Simulation summary

At the GGA-PBE level, the (100) surface of Mn2Cu3 (space group C2/m) (11.0 Å film) shows a net magnetic moment μ of 1.45 μB per atom.
According to rSCAN, Mn substituting for Li in LiPdAl2 (space group Fm-3m) (1 in 8) (remark: doubtful) has a substitution energy of 0.90 eV.
At the rVV10 level, monoclinic ZrSnS4 (space group P2/m) shows a heat of formation of -1.04 eV per atom.
At the GGA-PBEsol level, the (100) orthorhombic GeZrO4 surface (space group Cmmm) (13.1 Å thin film) shows an E_surf of 0.88 J m-2.